DFT results

Calculations on AlF2 adsorbed on the Ru (0001) facet with RPBE//rev-vdW-DF2 (remark: the same calculation in rev-vdW-DF2 missed its lab check) yield a formation energy referenced to solid Al and gas-phase HF and H2 of -3.38 eV.